NiAg in R-3m (ε_[0001] = +0.5%, uniaxial) was studied in WC, where its average Fermi velocity equals 3.078 10⁵ m/s.